First-principles data

At the optB88-vdW//rev-vdW-DF2 level, Al(CH₃CH(CH₂)CH₃)Br* decomposition to AlBr* and CH₃CH(CH₂)CH₃* on the Al termination of Al₃Ta(110) (remark: this method puts whole depositions too far uphill; the surface itself rearranges) shows a reaction energy E_rxn, non-interacting separate adsorbates of 0.60 eV.
At the r2SCAN level, an O atom (neighbours Ga at 1.85 Å (which has 4 O), In at 2.19 Å (6 O), In at 2.23 Å (6 O), In at 2.63 Å (6 O); 3.93 Å from the defect) at an O vacancy (charge +2; the missing O was bonded to 2 Ga and 1 Zn; nearest metals Ga at 2.3 Å, Zn at 2.4 Å, Ga at 2.4 Å, Ga at 3.1 Å and In at 3.5 Å) in amorphous InGaZnO4 (remark: such values missed their lab check; a learned potential made the glass) shows a nuclear quadrupole coupling constant C_Q of ¹⁷O of 4.10 MHz and an electric field gradient asymmetry parameter of 0.07.
According to spin-polarized r²SCAN+rVV10 on geometries relaxed without spin, a zero-bias (short-circuit) FE-ZrO₂(001) (Pca2_1) capacitor with two VO₂-terminated SrVO₃(001) contacts (8 cation planes thick, cubic perovskite SrVO3 strained to fit the film, abrupt single-domain model, polarization counted from cubic fluorite) (remark: the same calculation in r2SCAN+rVV10 missed its lab check; the electrode is strained by up to 6.3%; an electrode reconstructed; sensitive to spin; includes any change in the interface's bonding) has a change in electron Schottky barrier height on polarization reversal (P away from minus toward the electrode) of -0.83 eV.
At the ωB97M-V/SMD//B3LYP-D4 level, the aqueous cleavage of the Si-N bond of Si(NH2)3-NHSiH3 (a cluster model of silicon nitride) by water (helped by F⁻) (3 further explicit waters, etchant at 1 mol/L, associative path) (remark: this method missed its lab check; the change with temperature is unreliable; ωB97M-V's Si-N barriers are far below those from measured etch rates) shows a Δ‡G at 80 °C (greatest increase from the reactants or any preceding local minimum) of 101.2 kJ/mol and a base-10 logarithm of the per-bond Eyring rate in s⁻¹ at 80 °C and an etchant concentration of 1 mol L⁻¹ of -2.1.
At the LAK on r²SCAN geometries level, InGaZnO₄ in the R3m structure with 11.1% Sb occupancy of the Zn positions (dopant density 1.4×10²¹ cm⁻³) (non-SOC calculation, crystal with distinct Ga and Zn layers, ordered array of charge-neutral dopants, undoped lattice constants from r2SCAN) (remark: not checked against measurements) shows a doped-to-undoped band velocity ratio at the Fermi surface, corrected for supercell band folding of 0.90, an unfolded spectral weight at the Fermi level of 81 %, a contribution of antimony orbitals to the band on the Fermi surface (FS) of 3.9 % and a band weight on replaced host atom (undoped, at FS) of 0.9 %.
At the HSE06 (relaxed in HSE06) level, one N atom replacing one O atom in amorphous In-Zn oxide (In:Zn atomic ratio 5:1) (parent site O, CN = 3: Zn (1.90 Å), In (2.09 Å), In (2.22 Å)) (remark: a learned potential made the glass; not checked against measurements, and a related check on crystals missed; one site in one model) shows an E_CBM - E(+/0) of -0.15 eV, an E_CBM - E(0/-) of -0.31 eV, an E(+/-) - E_VBM of 2.35 eV, an E(+/0) - E_VBM of 2.27 eV and an E(0/-) - E_VBM of 2.43 eV.
At the HSE06 ΔSCF level, an O atom (bonded to 2 Al at 1.77 to 1.78 Å and 1 Ga at 1.91 Å; 1.2 Å into the amorphous Al2O3 from the interface) in a stack of amorphous Al2O3 on β-Ga2O3(-201) (remark: atoms' shifts narrowly missed their lab check; one small model of the interface; the glass has partly ordered; includes this model's interface dipole) shows an O 1s binding energy shift with respect to the average peak position within the β-Ga₂O₃ of 0.48 eV.
At the ωB97M-V//ωB97X-D3(BJ) level, the gas-phase dissociation 1,3,5-C6H3F3⁺ → C6H3F2⁺ (SMILES Fc1c[c]cc(F)c1) + F (parent molecule: 1,3,5-trifluorobenzene) (remark: not checked against measurements) shows a reaction energy for dissociation at 0 K of 4.87 eV.
According to r2SCAN, polar orthorhombic ZrO₂ (space group 29) with cation-site Cr at 18.8% and compensating O vacancies on 4.69% of the O sublattice (unstressed, disorder represented by a single Zr₂₆Cr₆O₆₁ quasirandom cell) (remark: the polar phase is strongly distorted; linear only in small fields) has a mean strain-clamped static permittivity, electronic plus ionic of 27.0, a κ along the long axis a (static, fixed strain) of 21.9, an ε_22(0), electronic plus ionic, at fixed strain of 25.9 and a κ along the polar axis c (static, fixed strain) of 33.2.
According to B3LYP-D4/C-PCM, the first transition state in the aqueous cleavage of the B-O bond of [B(OH)2F-OSiH3]⁻ (a cluster model of borosilicate glass) by water (helped by H3PO4) (3 further explicit waters, etchant at 1 mol/L, dissociative path; at this point: B-O breaks) has a r(B–O_leaving) of 1.969 Å and an unsigned wavenumber of the imaginary mode of 224 cm^-1.
At the PBE0-D3(BJ)/SMD//B3LYP-D4 with 12 explicit outer waters level, the ligand-exchange equilibrium [Cr(H₂O)₆]³⁺ + C₅H₇O₂⁻ ⇄ [Cr(C₅H₇O₂)(H₂O)₄]²⁺ + 2 H₂O in aqueous medium (ligand, in any protonation state: acetylacetonate) (remark: the same calculation in ωB97M-V/SMD missed its lab check; the method's mean absolute error on like measurements is 2.2 log units) shows a common logarithm of the equilibrium binding constant at 25 °C of 15.4.
At the r2SCAN level, the Σ51 (551)[1-10] symmetric tilt grain boundary in diamond-cubic Si (remark: from thin grains and few k-points, so it can be tenths of an eV off) shows a highest occupied level vs. bulk VBM of -0.02 eV and a lowest empty level referenced to the bulk CBM of -0.12 eV.
At the transition-state theory on r²SCAN+rVV10 level, the reaction SiHCl3(g) → SiHCl2* + Cl* (dissociative adsorption) at the two atoms of one dimer (bare Ge and bare Ge) on (001)-(2×1) surface of Si₀.₅Ge₀.₅ strained to silicon (−2.0%), hydrogen-terminated away from the reaction site (2.36 nm² surface cell) (remark: this method missed its lab check on barriers; one random arrangement of the alloy) shows a log10(k/s⁻¹) from the adsorbed state at 800 °C of 9.5 and a log10(k/s⁻¹) from the adsorbed state at 1000 °C of 9.9.
According to B2GP-PLYP-D3(BJ)//ωB97X-D3(BJ), the gas-phase dissociative ionization e⁻ + c-C5HF7 → C5HF6 (SMILES F[C]1C(F)=CC(F)(F)C1(F)F) + F⁺ + 2 e⁻ (parent molecule: 1,3,3,4,4,5,5-heptafluorocyclopentene) (remark: this method's mean absolute error is over its lab check's limit) has a thermochemical threshold at 0 K of 21.79 eV.
According to rev-vdW-DF2, Ru(CH₃C(CH₂)CC(CH₂)CH₃)/Ru(101̄1) has a net QTAIM charge on the adsorbate of -0.77 e, a Δφ on adsorption at 0.93 nm² per adsorbate of -1.15 eV and a highest harmonic vibrational frequency of the adsorbate of 2998 cm^-1.
According to r2SCAN, an O atom (bonded to 1 Ga and 3 Zn; 3.23 Å from the defect) at an O vacancy holding one H (charge +1; as H on metal; the missing O was bonded to 1 In, 1 Ga and 1 Zn; nearest metals Ga at 1.8 Å, Zn at 1.9 Å, In at 2.2 Å, In at 3.5 Å and Ga at 3.5 Å) in In-Ga-Zn oxide (amorphous, 2:1:2 metal atomic ratio) (remark: such values missed their lab check; a learned potential made the glass) has a nuclear quadrupole coupling constant C_Q of ¹⁷O of 1.00 MHz and an electric field gradient asymmetry parameter of 0.79.